## KSmS2 [R-3m]
DFT (r2SCAN) results
net moment: 1.2 μB/atom